DFT results

(100)-oriented orthorhombic Sr2HgAsSb surface (space group Cmc2_1), 4.6 Å thick; DFT-HSE06; electron affinity 2.92 eV
Li2PdBr6 (space group P-31m), sheet, 2 layers; HSEsol; electron affinity 5.63 eV
(10-10)-oriented rhombohedral CsInBr3 surface (space group R-3), 4.7 Å thick; DFT-PBEsol; electron affinity 3.55 eV
(101)-oriented tetragonal Cs2TeI4 surface (space group I4/mmm), 19.3 Å thick; DFT-PBEsol; electron affinity 3.38 eV
Ge2Si (space group Cmc21), (110) surface, 11.8 Å film, hydrogen-capped; DFT-PBEsol; electron affinity 3.53 eV
(100)-oriented monoclinic Al6PAs5 surface (space group C2), 12.0 Å thick; DFT-PBEsol; electron affinity 4.47 eV
α-MgCl2 (space group R-3m), 2D sheet, 4L; rSCAN; electron affinity 1.97 eV
Ge2O3, 2D sheet; DFT (LDA); electron affinity 2.29 eV
(11-20)-oriented rhombohedral ordered Mg0.25Cd0.5Zn0.25S surface (space group R3m), 10.0 Å thick; DFT-PBEsol; electron affinity 4.03 eV
(11-20)-oriented hexagonal CaZnGe surface (space group P6_3/mmc), 8.5 Å thick; r²SCAN+SOC; electron affinity 3.31 eV
KNaPdSe2 (space group Cmc21), (110) surface, 14.3 Å film; HISS; electron affinity 3.67 eV
YSeF (space group P4/nmm), (100) surface, 11.5 Å film; DFT-HSE06; electron affinity 3.42 eV
(010)-oriented monoclinic ordered Mg0.25Zn0.75O surface (space group P2_1/m), 6.0 Å thick; DFT-r2SCAN; electron affinity 4.16 eV
monoclinic ordered HfS0.2Se1.6Te0.2 (space group Cm), 2D sheet, number of layers: 1; DFT (LDA); electron affinity 5.23 eV
rhombohedral Sn2HfSiO6 (space group R3), 2D sheet, 3L; DFT-r2SCAN (remark: doubtful); electron affinity 2.36 eV
(100)-oriented monoclinic In6P5As surface (space group C2), 12.5 Å thick; DFT (LDA); electron affinity 4.46 eV